Simulation summary

Y2Au6Al (C2/m) by hybrid DFT (HSE06) → mean density of states in a window of roughly ±0.2 eV centred on EF 0.306 states/eV per atom
Pt2SnSSe5 (P3m1), +3% biaxial strain in the (0001) plane, other dimensions held by r2SCAN+rVV10 → mean density of states in a window of roughly ±0.2 eV centred on EF 0.107 states/eV per atom
MgAuSb (F-43m), +1% biaxial strain in the (001) plane by DFT (r2SCAN) → mean density of states in a window of roughly ±0.2 eV centred on EF 0.140 states/eV per atom, strain energy 1.285 meV atom⁻¹, mean in-plane stress (negative in compression) 0.864 GPa
ordered Ta0.5Nb0.5Pd3 (P-6m2), -2% biaxial strain in the (11-20) plane by WC → mean density of states in a window of roughly ±0.2 eV centred on EF 0.557 states/eV per atom
Nb5Ta4 (P-3m1) by DFT (PBEsol) → mean density of states in a window of roughly ±0.2 eV centred on EF 1.375 states/eV per atom
HgPdY (P-62m) by TM → mean density of states in a window of roughly ±0.2 eV centred on EF 0.706 states/eV per atom
Ta5Co (P4/mmm) by DFT (r2SCAN) → mean density of states in a window of roughly ±0.2 eV centred on EF 0.928 states/eV per atom, GH 51.32 GPa, Hill-averaged Young's modulus 142.5 GPa, elastic stiffness coefficient c11 269.5 GPa, elastic stiffness coefficient c12 209.6 GPa, elastic stiffness coefficient c13 169.5 GPa
double perovskite MoTiSr2O6 (Fm-3m) by HISS → mean density of states in a window of roughly ±0.2 eV centred on EF 0.280 states/eV per atom, elastic stiffness coefficient c11 366.8 GPa, elastic stiffness coefficient c12 135.8 GPa, elastic stiffness coefficient c44 -152.3 GPa
ZnSiSe (P3m1), on the lattice of ZnGeSe by r2SCAN+SOC → mean density of states in a window of roughly ±0.2 eV centred on EF 0.313 states/eV per atom, average vF 8.029 10⁵ m/s
Cu6NiCo (Cmmm) by DFT (r2SCAN) → mean density of states in a window of roughly ±0.2 eV centred on EF 0.482 states/eV per atom, spin polarization near the Fermi level -23.60 %, maximum atom-resolved spin moment 1.949 μ_B
BiSb3S3Te3 (Imm2) by hybrid DFT (HSE06) → mean density of states in a window of roughly ±0.2 eV centred on EF 0.423 states/eV per atom
PtRu (P4/mmm) by rSCAN → mean density of states in a window of roughly ±0.2 eV centred on EF 1.322 states/eV per atom, average vF 4.923 10⁵ m/s
β-Ni4Mo, +1.5% uniaxial strain along [110] by SCAN+rVV10 → mean density of states in a window of roughly ±0.2 eV centred on EF 0.959 states/eV per atom
Sn2Ir (Fm-3m), +1.5% biaxial strain in the (110) plane by hybrid DFT (HSE06) → mean density of states in a window of roughly ±0.2 eV centred on EF 0.343 states/eV per atom, average vF 8.805 10⁵ m/s
ordered LaTe0.5S0.5 (R-3m) by DFT (r2SCAN) → mean density of states in a window of roughly ±0.2 eV centred on EF 0.344 states/eV per atom, average vF 3.714 10⁵ m/s
BaSbAs2 (C2/m), +2.25% shear strain between [010] and [100] by DFT (r2SCAN) → mean density of states in a window of roughly ±0.2 eV centred on EF 0.050 states/eV per atom, strain energy 1.265 meV atom⁻¹, τ 0.596 GPa
In2Au6Ag (C2/m) by hybrid DFT (HSE06) → mean density of states in a window of roughly ±0.2 eV centred on EF 0.244 states/eV per atom
orthorhombic CuSrO2, +2% uniaxial strain along [010] by r2SCAN+rVV10 → mean density of states in a window of roughly ±0.2 eV centred on EF 0.362 states/eV per atom, spin polarization near the Fermi level -66.33 %, maximum atom-resolved spin moment 0.564 μ_B, strain energy 2.181 meV atom⁻¹, applied uniaxial stress (σ > 0 for tension) 2.744 GPa
PbAgSr (P-62m) by r2SCAN+SOC → mean density of states in a window of roughly ±0.2 eV centred on EF 0.429 states/eV per atom
Cu2Ni2NbTi (P-3m1) by v2-sregTM → mean density of states in a window of roughly ±0.2 eV centred on EF 0.980 states/eV per atom
InZnBa (C2/m) by WC → mean density of states in a window of roughly ±0.2 eV centred on EF 0.782 states/eV per atom
ordered W1.5Mo0.5Si (Fmm2), +2% uniaxial strain along [100], other dimensions held by BEEF-vdW → mean density of states in a window of roughly ±0.2 eV centred on EF 0.660 states/eV per atom, strain energy 7.130 meV atom⁻¹, applied uniaxial stress (σ > 0 for tension) 7.691 GPa
Ni4BGe (P4/mmm) by optB88-vdW → mean density of states in a window of roughly ±0.2 eV centred on EF 0.444 states/eV per atom
CuCd (P4/mmm) by WC → mean density of states in a window of roughly ±0.2 eV centred on EF 0.254 states/eV per atom, average vF 13.76 10⁵ m/s
VNi5 (Cmmm), -1.5% uniaxial strain along [001] by DFT (PBEsol) → mean density of states in a window of roughly ±0.2 eV centred on EF 1.085 states/eV per atom, strain energy 1.386 meV atom⁻¹, applied uniaxial stress (σ > 0 for tension) -2.749 GPa
InLa2Te (R-3m) by LAK → mean density of states in a window of roughly ±0.2 eV centred on EF 0.474 states/eV per atom, average vF 4.817 10⁵ m/s
GeSiC (Ima2), at 3 GPa by GFN1-xTB (tight binding) → mean density of states in a window of roughly ±0.2 eV centred on EF 0.385 states/eV per atom
GaNb2C MAX phase (P63/mmc), -0.5% uniaxial strain along [0001] by DFT (r2SCAN) → mean density of states in a window of roughly ±0.2 eV centred on EF 0.423 states/eV per atom, strain energy 0.232 meV atom⁻¹, applied uniaxial stress (σ > 0 for tension) -0.972 GPa
MgLa2 (I4/mmm) by DFT (PBEsol) → mean density of states in a window of roughly ±0.2 eV centred on EF 1.190 states/eV per atom, average vF 3.472 10⁵ m/s, GH 15.93 GPa, Hill-averaged Young's modulus 40.81 GPa, elastic stiffness coefficient c11 47.19 GPa, elastic stiffness coefficient c12 23.30 GPa
tetragonal Mo2B (I4/mcm), -0.5% uniaxial strain along [001] by DFT (r2SCAN) → mean density of states in a window of roughly ±0.2 eV centred on EF 0.653 states/eV per atom, strain energy 0.359 meV atom⁻¹, applied uniaxial stress (σ > 0 for tension) -1.844 GPa
Hg2Pd (C2/m) by SG4 → mean density of states in a window of roughly ±0.2 eV centred on EF 0.342 states/eV per atom
WSi8 (I4/mmm), on the lattice of WAl8 by DFT (r2SCAN) → mean density of states in a window of roughly ±0.2 eV centred on EF 0.389 states/eV per atom